* intermediate in the aqueous cleavage of the P-O bond of PO(OH)2-OSi(OH)3 (a cluster model of phosphosilicate glass) by acid hydrolysis with H3O⁺, 3 further explicit waters, etchant at 1 mol/L, associative path; at this point: adduct: B3LYP-D4/C-PCM P–O_LG distance (LG: leaving group) 1.667 Å